{"formula": "Cu5NiY6Si6", "sg": "P-62m, #189", "case": "wavelength: 633, thickness: 10", "xc": "GGA-PBEsol", "yellowness (b*)": 11, "CIELAB chroma": 16, "flat-surface solar absorptance [%]": 44, "T_vis (daylight, 10 nm thick film) [%]": 48, "width of the photon-energy interval showing hyperbolic behaviour [eV]": 0.00, "polarised reflectance contrast ΔR at 633 nm [points]": 14}
{"formula": "KBaCu2P2", "sg": "P-3m1", "xc": "r²SCAN+rVV10", "formation energy per atom [eV atom⁻¹]": -0.62}
{"formula": "OsMg2H6", "sg": "R-3, #148", "case": "gap: HSE06, wavelength: 532, thickness: 500", "xc": "PBE with spin-orbit coupling, by independent particles and with the shift to HSE06's gap", "independent-particle electronic dielectric constant ε∞ with SOC": 5.01}
{"formula": "AgCrTe2", "sg": "R3m", "xc": "r²SCAN+rVV10", "electron DOS mass [m_0]": 4.44, "lightest principal electron mass [m_0]": 0.89, "electron effective mass in the heaviest direction [m_0]": 3.86, "energy of the next band above the CBM at the same k-point, relative to the CBM [eV]": 0.61, "valence-band DOS effective mass [m_0]": 0.83, "lowest hole effective mass in any crystal direction [m_0]": 0.43}
{"formula": "bismuth telluride iodide (BiTeI)", "sg": "P3m1, #156", "experiment": "density = 6.91 g/cm³ (experimental density); BiTeI (P-3m1): band gap = 0.38 eV", "xc": "HSE06+D3", "calculated lowest direct bandgap [eV]": 1.56, "mass density [g/cm³]": 7.21, "formation energy ΔEcp relative to the most competing phases [meV per atom]": -21}
{"formula": "caesium metaphosphate (CsPO3)", "sg": "P21/c, #14", "xc": "HSE06", "total magnetic moment per atom [μ_B/atom]": 0.00}
{"formula": "ScNb2Ru3", "sg": "P-3m1", "xc": "r²SCAN", "total magnetic moment per atom [μ_B/atom]": 0.00}
{"formula": "CoLi3F6", "sg": "Pna21, #33", "xc": "derived from harmonic phonons (r²SCAN+U, with PBEsol+U's Born charges)", "harmonic volumetric phonon heat capacity ρc_v at 298 K calculated with r²SCAN+U [MJ/(m³·K)]": 3.43}
{"formula": "Sr3As8P6", "sg": "P21/c", "xc": "r²SCAN+rVV10", "lowest optical phonon frequency at Γ [1/cm]": 33, "ω_max(Γ) with LO–TO splitting [1/cm]": 378}
{"formula": "FeLi3O4", "sg": "Cmmm, #65", "xc": "r²SCAN+U", "calculated band gap Eg [eV]": 0.00}
{"formula": "Au3PtSi", "sg": "Cm, #8", "xc": "r²SCAN", "mass density [g/cm³]": 15.23, "formation energy ΔEcp relative to the most competing phases [meV per atom]": 192, "cohesive energy per atom [eV atom⁻¹]": 4.21, "DOS at the Fermi level [per eV per atom]": 0.366}
{"formula": "Be2LiCsCl6", "sg": "P1, #1", "xc": "HSE06", "calculated lowest direct bandgap [eV]": 7.56}
{"formula": "Zr3CTe", "sg": "Cmcm, #63", "xc": "r²SCAN", "cell volume per atom [Å3/atom]": 18.9}
{"formula": "K2WS4", "sg": "Pnma", "xc": "r²SCAN+rVV10", "total magnetic moment per atom [μ_B/atom]": 0.00}
{"formula": "GaZnAu", "sg": "F-43m, #216", "xc": "r²SCAN, from the optical spectrum", "ħω_p (Drude) [eV]": 8.74}
{"formula": "CuThSi", "sg": "P-6m2, #187", "xc": "r²SCAN", "total magnetic moment per atom [μ_B/atom]": 0.19}